First-principles data

NbWS2Te2 in P3m1, trigonal, I_Te defect (next to 3 W), site fraction 1/8 / r²SCAN+rVV10 (remark: doubtful: the average over energy may be far from the value at the Fermi level itself, and can even change the other way) / density of states within about 0.4 eV of the Fermi level: 0.440 states/eV per atom